polar orthorhombic (Pca21) ZrO2 with Ba on 6.25% of the cation sites and compensating vacancies on 3.12% of the O sites ((111) film at -2% biaxial strain, one quasi-random Zr30Ba2O62 cell, uniform polarization reversal with oxygen crossing the cation planes, through Pbcm) was studied in r²SCAN (remark: the same calculation in r2SCAN+rVV10 missed its lab check; real films switch at far lower fields), where its intrinsic switching field from the maximum slope of the energy path, forward equals 13.8 MV/cm and its intrinsic Ec from the steepest slope of the path (backward) equals 15.9 MV/cm.
Within r²SCAN, polar orthorhombic Hf0.75Zr0.25O2 (space group 29) with a cation-site Ge fraction of 3.12% (zero stress, single Hf23Zr8GeO64 SQS cell, homogeneous polarization switching with polar and spacer layers interchanged) (remark: the same calculation in r2SCAN+rVV10 missed its lab check; another path to the same state is lower; real films switch at far lower fields) is found to have an intrinsic switching field from the maximum slope of the energy path, forward of 12.3 MV/cm and an intrinsic Ec from the steepest slope of the path (backward) of 11.3 MV/cm.
Er-doped polar orthorhombic ZrO2 (Pca2₁) with Er on 6.25% of cation sites and charge-compensating vacancies on 1.56% of O sites ((111) film, -2% biaxial strain, Zr30Er2O63 SQS cell, homogeneous polarization switching via Pbcm with O crossing the cation planes) was studied in LDA (remark: the same calculation in r2SCAN+rVV10 missed its lab check; real films switch at far lower fields), where its intrinsic switching field from the maximum slope of the energy path, forward equals 14.8 MV/cm and its intrinsic Ec from the steepest slope of the path (backward) equals 13.4 MV/cm.
polar orthorhombic Hf0.5Zr0.5O2 (space group Pca2_1) with 6.25% of the cations replaced by Y and 6.25% by Ta ((001) thin film, in-plane biaxial strain 0%, one Hf14Zr14Y2Ta2O64 quasirandom supercell, homogeneous ferroelectric switching along the polar/spacer layer-exchange path) was studied in r²SCAN+rVV10 (remark: this method missed its lab check; real films switch at far lower fields), where its intrinsic switching field from the maximum slope of the energy path, forward equals 12.4 MV/cm and its intrinsic Ec from the steepest slope of the path (backward) equals 12.1 MV/cm.
Within r²SCAN, polar orthorhombic Hf0.5Zr0.5O2 (space group Pca2_1) with 6.25% of the cations replaced by Al and 6.25% by Ta ((001) film, -2% biaxial strain, Hf14Zr14Al2Ta2O64 SQS cell, homogeneous polarization switching via Pbcm with O crossing the cation planes) (remark: the same calculation in r2SCAN+rVV10 missed its lab check; real films switch at far lower fields) is found to have an intrinsic switching field from the maximum slope of the energy path, forward of 14.9 MV/cm and an intrinsic Ec from the steepest slope of the path (backward) of 15.2 MV/cm.
polar orthorhombic Hf0.5Zr0.5O2 (space group Pca2_1) with 3.12% of the cations replaced by Ge and 3.12% by Ce (zero external stress, single Hf15Zr15GeCeO64 SQS cell, concerted ferroelectric switching by O migration across the cation layers via Pbcm) was studied in r²SCAN (remark: the same calculation in r2SCAN+rVV10 missed its lab check; real films switch at far lower fields), where its intrinsic switching field from the maximum slope of the energy path, forward equals 15.9 MV/cm and its intrinsic Ec from the steepest slope of the path (backward) equals 16.8 MV/cm.
polar orthorhombic HfO2 (space group Pca2_1) with 6.25% of the cations replaced by Sr and 12.5% by Nb (zero stress, single Hf26Nb4Sr2O64 SQS cell, homogeneous polarization switching with polar and spacer layers interchanged) was studied in r²SCAN (remark: the same calculation in r2SCAN+rVV10 missed its lab check; real films switch at far lower fields), where its intrinsic switching field from the maximum slope of the energy path, forward equals 7.8 MV/cm and its intrinsic Ec from the steepest slope of the path (backward) equals 12.6 MV/cm.
Within r²SCAN+rVV10, wurtzite ZnS alloyed with Mg at 41.7% of the cation sites (σ = 0, Zn28Mg20S48 SQS (one configuration), homogeneous P reversal, wurtzite → h-BN-like → inverted wurtzite) (remark: this method missed its lab check; real films switch at far lower fields) is found to have an intrinsic switching field from the maximum slope of the energy path, forward of 28.7 MV/cm and an intrinsic Ec from the steepest slope of the path (backward) of 28.7 MV/cm.